Computed values

With r²SCAN, we obtain for cubic ZrPtCuZn (space group F-43m, cubic) an imaginary dielectric function ε2 (interband only) at 3 eV of 13 and an imaginary dielectric function ε2 (interband only) at 5 eV of 14.

Calculations on trigonal CaMg₂S₃ (space group P-3m1, trigonal) with r²SCAN shifted to the HSE06 gap yield an ordinary refractive index at 589 nm of 2.27 and a refractive index n in the crystallographic c direction at λ = 589 nm of 2.28.

With r²SCAN, we obtain for rhombohedral Tl₃Mn₃VS₈ (space group R-3m, rhombohedral) a saturation magnetisation μ_0M_s of 0.47 T and a spin polarization P at the Fermi energy of 100 %.

With r²SCAN shifted to the HSE06 gap, we obtain for BaMoTeO5F2 (space group P21/c) a principal refractive index at 589 nm (9° from a) of 1.97, a refractive index for 589 nm light polarised parallel to the b-axis of 2.07 and a refractive index at 589 nm nearly normal to the ab plane of 2.12.

Calculations on triclinic Ta₂Nb₄Mo (space group P-1, triclinic) with r²SCAN yield a second-order elastic constant C11 of 225 GPa, a second-order elastic constant C12 of 173 GPa, a second-order elastic constant C13 of 171 GPa, a second-order elastic constant C22 of 245 GPa, a second-order elastic constant C23 of 172 GPa and a second-order elastic constant C33 of 241 GPa.

Calculations on orthorhombic Eu₂RhSbO₇ (space group Imma, orthorhombic) with r²SCAN yield a calculated energy gap of 0.00 eV.

Calculations on triclinic C₆H₂₀N₆O₈Pt (space group P-1, triclinic) with r²SCAN+rVV10 yield an effective hole mass 13° away from the [10−1] direction of 2.1 m_0 and an effective hole mass 2° away from the [101] direction of 4.1 m_0.

With r²SCAN, we obtain for cubic Laves phase GdIr₂ an ωp of 2.70 eV, a Fermi-surface rms average of vF of 3.54 ×10⁵ m/s, a ρλ of 26.1 ×10⁻¹⁶ Ω m² and a spin polarization of the current of -34 %.